Calculated properties

Task: estimate the r2SCAN+rVV10 result for a loss peak (mostly the symmetric C-H stretch of CH3 bonded to O) in the infrared difference spectrum (after less before, reacting groups only, field normal to the surface, 20 cm-1 line width) of the step OMe* → O* + CH3* (earlier: OMe is adsorbed alone) on clean (0001) surface of ruthenium (supercell cross-section 1.0 nm²) (remark: not checked against measurements; the product may have lower forms).
Answer: infrared intensity lost (per cell, as that of one line of the same height) 22 km/mol

Q: What does r2SCAN+rVV10 give for a loss peak (mostly the antisymmetric B-F stretch of F bonded to B) in the infrared difference spectrum (after less before, reacting groups only, field normal to the surface, 20 cm-1 line width) of the step F* + BF2* → BF3 (earlier: BF3 dissociates at its bond to F) on clean (111) surface of rhodium (supercell cross-section 1.0 nm²) (remark: not checked against measurements; the product may have lower forms)?
A: The infrared intensity lost (per cell, as that of one line of the same height) is 13 km/mol.